Computed values

- tetragonal CrY₂O₆ (I-42m, #121): r2SCAN formation energy -3.0 eV atom⁻¹
- LiTlS (P4/nmm): r2SCAN+rVV10 formation energy -0.9 eV atom⁻¹
- orthorhombic Bi₂Tl₂Sc₅ (Cmce, #64): r2SCAN+rVV10 formation energy -0.6 eV atom⁻¹
- cubic Al₃Hf₃N (Fd-3m, #227): r2SCAN formation energy -0.9 eV atom⁻¹
- tetragonal InZn₂AgTe₄ (I-42m, #121): r2SCAN formation energy -0.5 eV atom⁻¹
- orthorhombic AlBa₂LiSi₂ (Ibam, #72): r2SCAN+rVV10 formation energy -0.5 eV atom⁻¹
- orthorhombic Sr(N₃)₂ (strontium azide) (Fddd, #70): HSE06 formation energy -0.1 eV atom⁻¹ [experiment: formation enthalpy = 1.7 kcal/mol]
- rhombohedral Ir₃Te₈ (R-3, #148): r2SCAN formation energy -0.3 eV atom⁻¹